First-principles data

[r²SCAN] Cu2CdGeSSe3 (Cm, no. 8): reciprocal of the direction-averaged inverse hole effective mass = 0.170 m0
[LDA] Zn2CdTe3 (Cmc21): reciprocal of the direction-averaged inverse hole effective mass = 0.204 m0
[GGA-PBEsol] Cu2ScGaS4 (I-4) (remark: doubtful): reciprocal of the direction-averaged inverse hole effective mass = 2.612 m0
[r²SCAN] Na2AsF5 (I4mm, no. 107): reciprocal of the direction-averaged inverse hole effective mass = 3.021 m0
[r2SCAN+D4] Al3P2N (P-4m2) (remark: doubtful): reciprocal of the direction-averaged inverse hole effective mass = 0.556 m0
[r²SCAN] ordered Cd0.6Hg0.4Se0.2Te0.8 (I-4m2, no. 119): reciprocal of the direction-averaged inverse hole effective mass = 0.137 m0
[r²SCAN] In2AlP2As (Cm, no. 8): reciprocal of the direction-averaged inverse hole effective mass = 0.221 m0
[mBJ] ordered Ga0.2Al0.8As0.8Sb0.2 (I-4m2, no. 119) (remark: doubtful): reciprocal of the direction-averaged inverse hole effective mass = 0.292 m0
[r²SCAN] ordered Sc0.4In0.4Al0.2N (R-3m, no. 166): reciprocal of the direction-averaged inverse hole effective mass = 0.648 m0
[LDA] ordered MgSiP0.5As1.5 (C2, no. 5): reciprocal of the direction-averaged inverse hole effective mass = 0.250 m0
[r²SCAN] CsRbZn2P2 (P-3m1): reciprocal of the direction-averaged inverse hole effective mass = 0.219 m0
[r²SCAN] ordered AlP0.4As0.6 (Imm2, no. 44): reciprocal of the direction-averaged inverse hole effective mass = 0.358 m0
[GGA-PBEsol] In5AlP4As2 (P3m1, no. 156) (remark: doubtful: the gap is so narrow that the bands may be inverted): reciprocal of the direction-averaged inverse hole effective mass = 0.088 m0
[LDA] Na2MoF5 (P4/mmm, no. 123) (remark: not the ground state; doubtful: the gap is so narrow that the bands may be inverted): reciprocal of the direction-averaged inverse hole effective mass = 4.956 m0
[MGGAC] Ra2CdSeO6 (Fm-3m, no. 225) (remark: doubtful): reciprocal of the direction-averaged inverse hole effective mass = 1.980 m0
[r²SCAN] ordered Mg0.75Hg0.25S (Cmmm, no. 65) (remark: doubtful): reciprocal of the direction-averaged inverse hole effective mass = 0.488 m0